Simulation summary

Formula	Symmetry	Functional	Calculated band gap [eV]
Cu6SnWSe7S	R3m	DFT-HSE06	1.28